Calculated properties

orthorhombic MnAg2SiSe4 [#31] | r2SCAN+rVV10 | maximum phonon frequency 436 cm^-1 | highest longitudinal-optic mode frequency at the Brillouin zone centre 434 cm^-1 | average phonon frequency ⟨ω⟩ 157 cm^-1 | Debye temperature from the mean lattice vibrational frequency 301 K | maximum phonon gap 144 cm^-1 | vibrational energy at 0 K 29.2 meV/atom
orthorhombic CaReO4Cl·2H2O [#63] | r2SCAN (remark: has imaginary modes) | maximum phonon frequency 3498 cm^-1 | highest longitudinal-optic mode frequency at the Brillouin zone centre 3498 cm^-1